Within ωB97X-D3(BJ), the transition state of the gas-phase protolysis Pt(CH3)3Cp + HBr → Pt(CH3)2CpBr + CH4 (singlet PES, step 2/2) is found to have a Pt–C distance (bond broken in the reaction) of 2.53 angstrom, a Pt-C Mayer bond order (bond broken by the reaction) of 0.35, a H–Br distance (bond broken in the reaction) of 2.47 angstrom, a H-Br Mayer bond order (bond broken by the reaction) of 0.13, a separation of the platinum and bromine atoms between which the reaction forms a bond of 3.44 angstrom and a Mayer bond order (MBO) of the Pt–Br bond created during the reaction of 0.23.
Within ωB97X-D3(BJ), the product complex of the gas-phase ligand exchange Pt(CH3)2(cod) + Al(N(CH3)2)3 → Pt(N(CH3)2)(CH3)(cod) + Al(N(CH3)2)2(CH3) (singlet; cod: 1,5-cyclooctadiene) is found to have a Pt–C distance (bond broken in the reaction) of 3.43 angstrom, a Pt-C Mayer bond order (bond broken by the reaction) of 0.04, an Al–N distance (bond broken in the reaction) of 2.03 angstrom, an Al-N Mayer bond order (bond broken by the reaction) of 0.56, a separation of the platinum and nitrogen atoms between which the reaction forms a bond of 2.10 angstrom and a Mayer bond order (MBO) of the Pt–N bond created during the reaction of 0.47.